Computed values

Compound, Space group, System, Method, Remark, Result
CuTa₄Te₄Se₄, I4̄m2, "neutral Cu interstitial, 26-atom cell", r²SCAN+D3(BJ)-ATM+SOC, -, electronic density of states near the Fermi level (within about 0.4 eV) 0.504 states/eV per atom
LaY5SbAs5, P1, -, WC, -, electronic density of states near the Fermi level (within about 0.4 eV) 0.146 states/eV per atom
1T-platinum ditelluride, -, "substitutional Fe impurity at the Pt site, 1 in 9", DFT (PBEsol), -, substitutional energy 0.67 eV
Al₄Ir₂Mn, -, "(0001) surface slab, about 13 Å thick (on the ordered crystal's own axes), with In for the outermost Al", hybrid DFT (HSE06), -, electronic density of states near the Fermi level (within about 0.2 eV) 0.321 states/eV per atom; spin polarization near E_F -41.98 %; maximum spin magnetic moment on a single atom 3.938 Bohr magnetons
Hf₃CN₂, P4/mmm, "substitutional Zr impurity at the Hf site (next to 2 C and 4 N), 1 in 24", DFT (r2SCAN), -, substitutional energy 0.01 eV
YLuGe2O7, C2, -, hybrid DFT (HSE06), -, calculated max. energy gap near E_F 5.728 eV; calculated energy gap between occupied and unoccupied states 5.728 eV
Ni₅Pt₆Co (010) surface, Cmmm, 5.7 Å film, DFT (PBEsol), -, specific surface energy 2.46 J/m^2
WMn₃O₆, R3̄, "neutral O interstitial, 40-atom cell", DFT (PBEsol), not the ground state, net magnetic moment of the simulation cell (spin only) 58 Bohr magnetons; maximum spin magnetic moment on a single atom 4.173 Bohr magnetons
Ir₂FeTi₃ (110) surface, P4/mmm, 8.2 Å film, PET-OMat-S (machine-learned potential), -, specific surface energy 2.17 J/m^2
Fr2NiCl6, Fm-3m, -, HISS+SOC, -, m_e* 1.46 m₀
CoCrB, Fmmm, -, HSE12, -, calculated bandgap energy 0.00 eV
W3Mo3Al2, Pmm2, -, HSEsol, -, electronic density of states near the Fermi level (within about 0.4 eV) 0.344 states/eV per atom; isotropic shear modulus μ (Hill approximation) 153.0 GPa; VRH Young's modulus 386.5 GPa; ν_H 0.263; polycrystalline longitudinal elastic wave velocity v_l 6.172 km/s; transverse sound velocity v_t of the polycrystalline aggregate 3.498 km/s
Al₃Ba₂, P1̄, "neutral vacancy on the Al sublattice (site 2 of 2), 30-atom cell", DFT (r2SCAN), -, mean outward relaxation of the nearest neighbours around the defect -0.023 Å; maximum atomic displacement in the host lattice 0.291 Å
ordered Ga₂Te₂.₅Se₀.₅, P1, -, WC, doubtful: it includes the strain energy of another functional's geometry, ΔE_mix vs. Cc Ga₂Se₃ and Cc Ga₂Te₃ 7.495 meV atom⁻¹
LaPdAs, P63/mmc, "Zn substituting for As, 1 in 8", DFT (PBEsol), "doubtful: the average over energy may be far from the value at the Fermi level itself, and can even change the other way", electronic density of states near the Fermi level (within about 0.4 eV) 0.424 states/eV per atom
Ga₂MgCa, Fm3̄m, "substitutional In impurity at the Mg site, 1 in 8", DFT (PBEsol), -, calculated energy gap between occupied and unoccupied states 0.000 eV